Computed values

Formula	Space group	Case	Theory	Largest on-site spin moment [μB]
In₂GaP₃	Pmn2₁, no. 31	neutral Ga antisite on the P site (next to 4 In), 24-site supercell	DFT-LDA	0.000
(100)-oriented PuOF surface	P4/nmm, no. 129	5.9 Å thick film	r2SCAN meta-GGA	5.010